Calculated properties

rutile-based superlattice of TiO₂ and GeO₂ layered parallel to the (001) plane, 7 and 1 cation planes in turn, stress-free by DFT-PBEsol (remark: not checked against measurements) -> E − [0.875 E(rutile TiO₂) + 0.125 E(rutile GeO₂)] 28.4 meV per formula unit